manganese palladium arsenide MnPd₅As in No. 123, ε_biax = -3% in the (001) plane, all other strains zero / PBEsol+DMFT (remark: not the ground state) / calculated bandgap energy: 0.00 eV
HgNaN₃O₆ in No. 146 / DFT (PBEsol) / volume per atom: 14.7 Å^3/atom
C₂N₄O₄S₃ in No. 15, under 1.5 GPa / rVV10 / m_e*: 2.59 m_e
Sn₆Ge₇C₃ in No. 6 / HSE06 hybrid DFT / calculated bandgap energy: 0.00 eV
lead cadmium sulfide Pb₃Cd₂S₅ in No. 139, +0.75% isotropic strain within the (100) plane / DFT (PBEsol) / volume per atom: 23.7 Å^3/atom
iridium molybdenum oxide IrMoO₅ in No. 38, under 8 GPa / r2SCAN meta-GGA / d_max from O to its first coordination shell: 2.050 Å / (V − V_0)/V_0: -3.416 %
intermetallic Ti₃Co₂Ni in No. 15, -1.5% uniaxial deformation along [001] / DFT (PBEsol) / electronic DOS in a window of about ±0.4 eV centered on the Fermi energy: 0.723 states/eV per atom / E_strain: 2.087 meV/atom / tension-positive uniaxial stress: -3.174 GPa
intermetallic Fe₅Co₆In in No. 71, +0.8% isotropic strain within the (001) plane / r2SCAN meta-GGA / volume per atom: 12.2 Å^3/atom
barium lead tantalum oxide BaPbTa₂O₆ in No. 123, +2% isotropic strain within the (001) plane / r2SCAN meta-GGA / electronic DOS in a window of about ±0.2 eV centered on the Fermi energy: 0.348 states/eV per atom / E_strain: 12.82 meV/atom / average of the two in-plane principal stresses (tension taken as positive): 7.440 GPa
Fe6GaCd in P4/mmm / LAK / electronic DOS in a window of about ±0.2 eV centered on the Fermi energy: 0.721 states/eV per atom / spin polarization near the Fermi level: -55.51 % / maximum site-projected spin moment: 2.877 Bohr magnetons
HgCd₃S₂Se₂ in No. 160, -0.8% isotropic strain within the (112̄0) plane / Stillinger-Weber (force field) / volume per atom: 26.0 Å^3/atom
SnV2S5Te in P3m1, on the lattice of SnMo2S5Te / HSE06+D3(BJ) / calculated bandgap energy: 0.00 eV
cesium mercury gallium fluoride CsHgGaF₆ in No. 149, [112̄0]–[11̄00] shear strain: +4.5% / HSE06 hybrid DFT / calculated bandgap energy: 5.16 eV
δ-tungstia / r2SCAN meta-GGA / hole effective mass (harmonic mean over directions): 2.021 m_e
Ca2Pt2Ga in Immm / PET-OMat-S (machine-learned potential) (remark: without LO-TO splitting) / ω_max(Γ): 212 cm⁻¹
lutetium silver oxide LuAgO₂ in No. 194 / mBJ / m_e*: 0.61 m_e